[DFT (PBEsol)] MoFePt2(110) slab (P4/mmm, no. 123), 7.7 Å slab: electron work function = 4.97 eV
[PBE+D3] Ag2LiCl2Br (P3m1), (11-20) surface, 7.7 Å film (remark: doubtful: it includes the strain energy of another functional's geometry): surface energy σ = 0.47 J/m²
[HSE06@PBE] orthorhombic MgSiN2 (Pna21), (100) surface, 13.2 Å film: ionization potential (IP) = 5.74 eV
[DFT-LDA] BeGePAs (R3m), (11-20) surface, 3.8 Å film: ionization potential (IP) = 5.77 eV
[PET-OMat-S (machine-learned potential)] RuTeSe (P213, no. 198): ΔH_f = -0.36 eV per atom
[PBE+D3(BJ)] MoNbS2Se2 (P-6m2, no. 187), point defect Cl_Se, dopant: Cl, 12.5%: mean density of states in a window of roughly ±0.4 eV centred on E_F = 0.333 states/eV per atom
[DFT-LDA] NbO2 (P63/mmc), sheet, 1 layer: ΔH_f = -2.63 eV per atom
[r2SCAN meta-GGA] Hf4C3N (Pm-3m), P substituting for C, 1 in 12 (remark: doubtful: the k-mesh, or the interpolation on it, may be too coarse): mean density of states in a window of roughly ±0.4 eV centred on E_F = 0.179 states/eV per atom
[r2SCAN meta-GGA] α-PbO2-type germania (Pbcn, no. 60): lattice parameter along the a axis = 4.318 angstrom, b-axis lattice constant = 5.332 angstrom, unit-cell edge length c = 4.780 angstrom, ρ = 6.315 g cm⁻³, mean nearest-neighbour (NN) spacing = 1.869 angstrom, average bond length from Ge to its 6 closest atoms = 1.896 angstrom [lab value: GeO2 (phase not stated): density = 4.25 g/cm³]
[DFT (PBE)] BiSb3Te6, sheet: ionization potential (IP) = 5.03 eV
[rev-vdW-DF2] Pt2S2SeTe (P3m1, no. 156), point defect Sb_Se, 1 out of 4: mean density of states in a window of roughly ±0.4 eV centred on E_F = 0.258 states/eV per atom
[AM05] TiSnO4(100) slab (I-4m2, no. 119), 3.9 Å slab: ionization potential (IP) = 7.62 eV
[DFT (PBE)] TiCu2Al(110) slab (P4mm, no. 99), 8.3 Å slab: electron work function = 4.27 eV
[DFT (PBE)] Sn2GeSeTe2(11-20) slab (P3m1, no. 156), 4.3 Å slab: surface energy σ = 0.15 J/m²
[DFT (PBE)] Hf2ZrTiN4 (Cmmm, no. 65): mean density of states in a window of roughly ±0.4 eV centred on E_F = 0.373 states/eV per atom
[PET-OMat-S (machine-learned potential)] BaSi2 (P6/mmm), neutral Si interstitial, 36-atom cell, Ba-rich: energy of formation = 4.19 eV